DFT results

amorphous InGaZnO₄, Ga atom (bonded to 4 O; 3.70 Å from the defect) at an O vacancy (charge +2; the missing O was bonded to 3 In and 1 Ga; nearest metals In at 2.2 Å, Ga at 2.2 Å, In at 2.4 Å, In at 2.9 Å and Zn at 3.5 Å) / HSE06 on r2SCAN geometries (remark: such values missed their lab check; a learned potential made the glass) / quadrupole interaction constant C_Q of the ⁷¹Ga nucleus: -14.3 MHz
amorphous Ga₂O₃, Ga atom (bonded to 4 O; 3.40 Å from the defect) at interstitial H (charge -1; as a hydroxyl; nearest metals Ga at 2.4 Å, Ga at 2.5 Å, Ga at 2.5 Å, Ga at 2.6 Å and Ga at 2.9 Å) / LAK on r2SCAN geometries (remark: such values missed their lab check; a learned potential made the glass; metals trap two of the electrons, and in HSE06 such forms are almost never as stable as charge +1) / quadrupole interaction constant C_Q of the ⁷¹Ga nucleus: -19.5 MHz
amorphous In-Ga-Zn oxide (In:Ga:Zn = 4:1:1), Ga atom (bonded to 4 O; 3.26 Å from the defect) at interstitial H (charge +1; as a hydroxyl; nearest metals In at 2.4 Å, In at 2.6 Å, In at 2.7 Å, Zn at 2.7 Å and In at 3.1 Å) / HSE06 on r2SCAN geometries (remark: such values missed their lab check; a learned potential made the glass) / quadrupole interaction constant C_Q of the ⁷¹Ga nucleus: 30.0 MHz
amorphous Ga-Zn-O with Ga:Zn = 2:1, Ga atom (bonded to 5 O; 3.96 Å from the defect) at an O vacancy (charge +2; the missing O was bonded to 3 Ga; nearest metals Ga at 2.0 Å, Ga at 2.2 Å, Ga at 2.4 Å, Zn at 3.1 Å and Ga at 3.1 Å) / DFT-r2SCAN (remark: such values missed their lab check; a learned potential made the glass; the sign means little, as η is near 1) / quadrupole interaction constant C_Q of the ⁷¹Ga nucleus: -17.6 MHz / EFG asymmetry parameter η: 0.92
In-Ga-Zn oxide (amorphous, 2:3:1 metal atomic ratio), Ga atom (bonded to 4 O at 1.83 to 1.92 Å), defect-free, quenched sample 1 / HSE06 on r2SCAN geometries (remark: such values missed their lab check; a learned potential made the glass) / quadrupole interaction constant C_Q of the ⁷¹Ga nucleus: -25.0 MHz
In-Ga-Zn oxide (amorphous, 1:2:1 metal atomic ratio), Ga atom (bonded to 4 O; 3.19 Å from the defect) at interstitial H (charge -1; as a hydroxyl; nearest metals Zn at 2.5 Å, Zn at 2.5 Å, Zn at 2.5 Å, Ga at 3.2 Å and Ga at 3.2 Å) / LAK on r2SCAN geometries (remark: such values missed their lab check; a learned potential made the glass; metals trap two of the electrons, and in HSE06 such forms are almost never as stable as charge +1; includes a lasting rearrangement of the glass) / quadrupole interaction constant C_Q of the ⁷¹Ga nucleus: 10.4 MHz
In-Ga-Zn oxide (amorphous, 1:3:2 metal atomic ratio), Ga atom (bonded to 4 O at 1.80 to 1.92 Å), defect-free, quenched sample 2 / HSE06 on r2SCAN geometries (remark: such values missed their lab check; a learned potential made the glass) / quadrupole interaction constant C_Q of the ⁷¹Ga nucleus: -20.7 MHz
amorphous In-Ga-O with In:Ga = 1:1, Ga atom (bonded to 4 O at 1.80 to 1.86 Å), defect-free, quenched sample 1 / DFT-r2SCAN (remark: such values missed their lab check; a learned potential made the glass) / quadrupole interaction constant C_Q of the ⁷¹Ga nucleus: -21.3 MHz / EFG asymmetry parameter η: 0.53
amorphous In-Ga-O with In:Ga = 3:1, Ga atom (neighbours O at 1.80, 1.83 and 1.85 Å; H at 1.69 Å; nearest metal Ga at 3.11 Å; 1.69 Å from the defect) at an O vacancy holding one H (charge +1; as H on metal; the missing O was bonded to 2 In and 2 Ga; nearest metals Ga at 2.0 Å, In at 2.1 Å, Ga at 2.3 Å, In at 2.7 Å and Ga at 3.3 Å) / LAK on r2SCAN geometries (remark: such values missed their lab check; a learned potential made the glass; the sign means little, as η is near 1) / quadrupole interaction constant C_Q of the ⁷¹Ga nucleus: -18.2 MHz / EFG asymmetry parameter η: 0.92
amorphous In-Ga-O with In:Ga = 1:5, Ga atom (bonded to 6 O; 2.95 Å from the defect) at an O vacancy holding two H (charge +2; as one H on metal and a hydroxyl; the missing O was bonded to 3 Ga; nearest metals Ga at 2.0 Å, Ga at 2.2 Å, Ga at 2.6 Å, Ga at 3.2 Å and Ga at 3.4 Å) / HSE06 on r2SCAN geometries (remark: such values missed their lab check; a learned potential made the glass) / quadrupole interaction constant C_Q of the ⁷¹Ga nucleus: -7.1 MHz
amorphous In-Ga-Zn oxide (In:Ga:Zn = 2:2:1), Ga atom (bonded to 4 O; 2.69 Å from the defect) at interstitial H (charge -1; as H on metal; nearest metals In at 1.8 Å, Ga at 2.7 Å, In at 2.9 Å, Ga at 3.3 Å and Ga at 3.7 Å) / LAK on r2SCAN geometries (remark: such values missed their lab check; a learned potential made the glass; usually not the lowest form at this charge; includes a lasting rearrangement of the glass) / quadrupole interaction constant C_Q of the ⁷¹Ga nucleus: 16.1 MHz
amorphous In-Ga-O with In:Ga = 1:2, Ga atom (bonded to 4 O; to 5 O without the defect; 3.70 Å from the defect) at interstitial H (charge -1; as H on metal; nearest metals In at 1.8 Å, Ga at 2.1 Å, Ga at 3.1 Å, Ga at 3.4 Å and Ga at 3.7 Å) / HSE06 on r2SCAN geometries (remark: such values missed their lab check; a learned potential made the glass; usually not the lowest form at this charge) / quadrupole interaction constant C_Q of the ⁷¹Ga nucleus: -23.0 MHz